With r2SCAN+rVV10, we obtain for SnIrS4 [Pnma] a calculated band gap of 0.98 eV.

Calculations on La4Fe5Ru [C2/m] (double counting: fixed, bands: r2scan, kelvin: 600) with r2SCAN+DMFT at 600 K with a fixed double counting, paramagnetic yield a paramagnet's gap by DMFT of 0.0 eV, a paramagnet's largest lasting local moment along one axis by DMFT of 1.34 μB and a largest instantaneous local moment along one axis by DMFT of 2.21 μB.

With r²SCAN, we obtain for Mo6AgC [Cm] an energy of formation of 0.02 eV per atom.

With r2SCAN+U, we obtain for Ba3Fe3O6(AsO4) [P213] a net moment of 0.00 μB per atom.